With DFT-r2SCAN, we obtain for Sc4TiN4 in I4/m, No. 87 a formation energy of -1.88 eV/atom.
With r2SCAN+U, we obtain for Ba2CrNbO6 (11-20) in P63/mmc, No. 194 (remark: may be polar) a surface energy γ of 2.10 J/m².
With r2SCAN+U, we obtain for Cu2MoO4 in I41/amd a theoretical E_g of 1.96 eV.
Calculations on Ti4NiBi2 in I4/mcm, No. 140 with r2SCAN+rVV10, for the best-conducting or the mean polarisation yield a lowest plasmon excitation energy (polarization-averaged or polarized along the best-conducting direction) of 16.84 eV.
Calculations on Ca6Cr2N6H in R-3, No. 148 with DFT-r2SCAN (remark: the magnetic order is undecided) yield a total magnetic moment per atom of 0.00 μB/atom.
With DFT-r2SCAN, we obtain for LaPtSi2 (111) in Cmcm, No. 63 a surface energy γ of 1.31 J/m².
Calculations on bismuth selenite in P21/c, No. 14 with r2SCAN+rVV10 yield a shear modulus μ of 23 GPa and a Young modulus of 58 GPa.
Calculations on Ti3Al3C (211) in Fd-3m, No. 227 with DFT-r2SCAN yield a surface energy γ of 1.82 J/m².
Calculations on NaLiTe in Pnma with a photodiode's simulation (drift-diffusion, with HSE06's gap and AMSET on r2SCAN's bands) yield a photodetector bandwidth of 1.93 GHz, a bandwidth-efficiency product of 1.37 GHz, a J_sat of 367.0 A/cm² and a QE at 355 nm of 71 %.
With DFT-r2SCAN, we obtain for LiMg6Rh2 in P42/mnm a formation energy of -0.30 eV/atom.
Calculations on CsCd4P3 in P4/mmm, No. 123 with r2SCAN+rVV10 yield a K_0 of 36 GPa.
Calculations on Cu7In in Fm-3m, No. 225 with DFT-r2SCAN yield a total magnetic moment per atom of 0.00 μB/atom.